Formula & Case & Method & Remark & Binding energy with an adjacent copper vacancy, positive when binding is favorable [eV] \\
\hline
W on Cu's site in amorphous Cu50Zr50 & mean over sites & r²SCAN & not checked against measurements; a learned potential made the glass; some hops differ from the host atom's; only 1 site gave a value; sites were chosen for an easy hop of the host's atom & 0.17 \\